DFT results

α-cristobalite SiO2(101) with 4.9 single silanols per nm², O atom (in C8H12HfNO2; bonded to C and Hf; accepting an H bond from O; one of 2 alike) of the adsorbed product of the step O-Hf(C5H5)(NMe2)2* + HCOOH → O-Hf(C5H5)(NMe2)(O2CH)* + HNMe2 (earlier: HfCp(NMe2)3 binds at O-H and loses NMe2 as HNMe2), coverage 0.61 per nm²
functional: r²SCAN ΔSCF on r²SCAN+rVV10 geometries
remark: its lab check passed, but had no case like this; the product may have lower forms
O 1s XPS binding energy referred to the vacuum level of the surface before adsorption and calibrated to a single measured peak: 538.02 eV
XPS chemical shift of O 1s from the substrate component: 0.05 eV
O 1s core-level shift excluding final-state screening, relative to the same line of the substrate: 0.26 eV
final-state (screening) contribution to the O 1s binding energy shift from the substrate line: -0.21 eV

bare ruthenium(0001), bis(acetylacetonato)dicarbonylruthenium adsorbed on a full inhibitor layer of (dimethylamino)trimethylsilane (bound by SiMe3(NMe2) → SiC5H14N* + ½ H2; 1.9 per nm²), less one molecule per cell,, 1.57 nm² surface unit cell
functional: optB88-vdW//r²SCAN+rVV10
remark: not checked against measurements
adsorption energy of the intact molecule, negative when bound: -2.31 eV

Ti(N(CH3)2) adsorbed on Si-terminated C54-TiSi2(111)
functional: optB88-vdW//rev-vdW-DF2
remark: the same calculation in rev-vdW-DF2 missed its lab check
formation energy referenced to solid Ti and gas-phase CH₄, NH₃ and H₂: 0.19 eV

dissociative electron attachment to gas-phase CF₂BrCF₂Br giving CF₂BrCFBr⁻ (a weakly bound complex of fragments) + F, parent molecule: 1,2-dibromotetrafluoroethane
functional: CCSD(T)//ωB97X-D3(BJ)
remark: not checked against measurements
thermochemical threshold E_th(0 K): 1.95 eV

substitutional S on the Al sublattice at the Σ3 (112)/[1-10] STGB in L1_2 Al₃Sc, 1.64 nm² per solute atom
functional: RPBE
remark: not checked against measurements
E_seg at the most stable segregation site, relative to a substitutional site in bulk Al₃Sc (negative if bound): -1.26 eV

diamond cubic silicon, carbon–gallium defect pair (C_Si–Ga_Si), charge -1, C3v symmetry, local vibrational mode: the 2nd highest of 2
functional: PBEsol at r²SCAN's lattice
vibrational wavenumber in the harmonic approximation using a cell with 64 sites and a single k point: 538 cm^-1

dissociative electron ionisation of an isolated MoF(NH₂) molecule into Mo(NH₂)⁺, atomic fluorine and 2 outgoing electrons
functional: B2GP-PLYP-D3(BJ)//ωB97X-D3(BJ)
remark: not checked against measurements
thermochemical threshold E_th(0 K): 12.34 eV

indium gallium oxide (amorphous, 3 In per 1 Ga), O atom (bonded to 3 In; 2.83 Å from the defect) at an O vacancy holding one H (charge +1; as H on metal; the missing O was bonded to 3 In and 1 Ga; nearest metals Ga at 1.7 Å, In at 2.2 Å, In at 2.5 Å, Ga at 3.3 Å and In at 3.4 Å)
functional: LAK on r²SCAN geometries
remark: such values missed their lab check; a learned potential made the glass
¹⁷O quadrupolar coupling constant C_Q: 5.43 MHz

[Cu(C₃H₄N₂)(H₂O)₅]²⁺ + C₃H₄N₂ ⇌ [Cu(C₃H₄N₂)₂(H₂O)₄]²⁺ + H₂O in water, ligand, in any protonation state: pyrazole
functional: ωB97M-V/C-PCM//B3LYP-D4 with no outer waters
remark: the same calculation in ωB97M-V/SMD missed its lab check
log10 of the stability constant at 25 °C: 4.5

amorphous In-Ga-Zn oxide (In:Ga:Zn = 10:1:1), In atom (bonded to 6 O at 2.09 to 2.31 Å), defect-free, quenched sample 1
functional: HSE06 on r²SCAN geometries
remark: such values missed their lab check, which had only other elements; a learned potential made the glass; the sign means little, as η is near 1
¹¹⁵In quadrupole coupling C_Q (eQV_zz/h): 62 MHz

amorphous phase of In-Ga-Zn-O with 2:1:1 cation stoichiometry, O atom (bonded to 1 In, 1 Ga and 1 Zn; 2.52 Å from the defect) at interstitial H (charge -1; as a hydroxyl; nearest metals Ga at 2.3 Å, Zn at 2.5 Å, In at 2.7 Å, In at 2.8 Å and Zn at 2.8 Å)
functional: DFT-r2SCAN
remark: such values missed their lab check; a learned potential made the glass; it may ionize in a larger cell; metals trap two of the electrons, and in HSE06 such forms are almost never as stable as charge +1; includes a lasting rearrangement of the glass
¹⁷O quadrupolar coupling constant C_Q: 4.47 MHz
EFG tensor asymmetry: 0.76

Cl atom loss from gaseous AsCl₃ to form AsCl₂
functional: PBE0-D3(BJ)//ωB97X-D3(BJ)
remark: not checked against measurements
dissociation energy at 0 K: 3.15 eV

hydroxylated monoclinic HfO2(-111), with 2.3 terminal OH and 2.3 bridging OH per nm², band of the torsion of OH bonded to Hf (one mode per cell) at the reacting site before the step O-H* + HfCl4 → O-HfCl3* + HCl, 1.3 nm² cell
functional: rev-vdW-DF2
remark: not checked against measurements
absolute IR intensity A per cell (E-field perpendicular to the surface): 24 km/mol

interstitial hydrogen in amorphous gallium zinc oxide (Ga:Zn = 1:2), charge -1, hydroxyl O bonded to Zn at 1.88 and 1.90 Å, next O at 1.97 Å from H
functional: DFT-r2SCAN
remark: a learned potential made the glass; this method's wavenumbers just missed their lab check
ν_O-H (harmonic): 3542 cm^-1
interatomic distance of the O–H bond: 0.973 Å
q_Bader(H): 0.59 e

amorphous phase of In-Ga-Zn-O with 3:1:1 cation stoichiometry, H atom (neighbours Ga at 1.67 Å (which has 4 O), In at 2.06 Å (5 O); nearest O at 2.52 and 2.64 Å) at an O vacancy holding one H (charge +1; as H on metal; the missing O was bonded to 3 In and 1 Ga; nearest metals Ga at 1.7 Å, In at 2.3 Å, In at 2.6 Å, In at 2.7 Å and In at 3.3 Å)
functional: LAK on r²SCAN geometries
remark: such values missed their lab check, which had only other elements; a learned potential made the glass
C_Q (e²qQ/h) of ²H: 0.056 MHz
EFG tensor asymmetry: 0.26

Ga dangling bond (backed by three N) with added OH near the interface of SiO2 on the polar faces of GaN, 0.7 Å deep in GaN, interface 1, Ga-face (0001) GaN/SiO₂
functional: DFT-r2SCAN
remark: one site in one model; shallow levels aren't counted; a lower structure may be missing; the passivant also bonds to other atoms; the defect moves or rebonds away from this site
lowest-energy charge state with the Fermi level at the GaN valence band edge: 2 e
stable charge q at the GaN conduction-band edge Fermi level position: 0.00 e

Pca2₁ HfO₂ with 6.25% In on cation sites, compensated by vacancies on 1.56% of O sites, single-domain (111) epitaxial film at 0% in-plane biaxial strain, single Hf₃₀In₂O₆₃ SQS, 1 ∥ long axis, 3 ∥ polarization defined relative to the fluorite phase
functional: r²SCAN+rVV10
remark: not checked against measurements
d33,eff of a clamped film along the film normal: -1.64 pm/V

w-GaN:Y with Y at 4.17% of cation sites, zero pressure, single Ga₄₆Y₂N₄₈ SQS realization, uniform (no nucleation or domain walls) switching through the layered hexagonal structure
functional: DFT (LDA)
P_sp (half the switching charge along c): 133.6 μC cm⁻²

CH₃C(CH₂)NC(CH₃)N adsorbed on the Cu (111) facet
functional: rev-vdW-DF2
smallest bond length between N of the adsorbate and Cu of the surface: 1.94 Å
largest C-C bond length inside the adsorbate: 1.50 Å
longest C-N bond length in the adsorbate: 1.41 Å

amorphous phase of In-Ga-Zn-O with 4:1:1 cation stoichiometry, In atom (bonded to 6 O at 2.09 to 2.25 Å), quenched sample no. 1, free of defects
functional: r²SCAN with semicore states
remark: such values missed their lab check, which had only other elements; a learned potential made the glass
¹¹⁵In quadrupole coupling C_Q (eQV_zz/h): -166 MHz

β-Si₃N₄(0001) with surface densities of 6.0 nm⁻² for NH₂ and 6.0 nm⁻² for NH, band of the N-H stretch of weakly hydrogen-bonded NH bonded to two Si (one mode per cell) at the reacting site after the step N-MoF5* + NH3 → N-MoF4(NH2)* + HF (earlier: MoF6 binds at N-H and loses F as HF; one surface proton had also moved), 1.5 nm² supercell
functional: r²SCAN+rVV10
remark: such values missed their lab check in r2SCAN+rVV10; the product may have lower forms
ω_harm: 3452 cm^-1
ω_harm (D in place of H): 2523 cm^-1

adsorbed TiCl₄ on the Si₀.₅Ge₀.₅(100)-2×1 surface with singly Cl-terminated dimers (one Cl per dimer atom), adsorbed as the whole molecule, 0.82 per square nanometre
functional: r²SCAN+rVV10
remark: one random arrangement of the alloy
deformation energy of the surface: 0.00 eV
adsorbate preparation energy: 0.00 eV
E_int between the deformed adsorbate and surface: -0.31 eV
nonlocal dispersion component of E_ads: -0.23 eV
adsorption-induced change in zero-point energy: 0.01 eV
highest adsorbate harmonic frequency: 502 cm^-1

the aqueous half-reaction [Ru(HO2)2(H2O)4]²⁺ + e⁻ ⇌ [Ru(HO2)2(H2O)4]⁺, ligand, in any protonation state: peroxide
functional: PBE0-D3(BJ)/SMD//B3LYP-D4 with 12 explicit outer waters
remark: the method's mean absolute error on like measurements is 0.19 V
E⁰ vs. standard hydrogen electrode: 1.17 V

amorphous Si:H at 10 at.% H concentration (cell composition H₁₂Si₁₀₈), one NH3 molecule, at rest in the lowest-energy site of one cell, centered 1.62 Å from the nearest atom of the pristine glass, shortest contact N–Si 1.90 Å
functional: r²SCAN+rVV10
remark: a learned potential made the glass; bonds of the glass change
Bader charge q_mol of the molecule: -0.01 e
maximum bond length in the molecule: 1.029 Å
largest single-atom displacement of the glass network: 1.84 Å
deformation energy of the glass: 0.81 eV
ΔE_strain remaining in the host after gas removal: 0.52 eV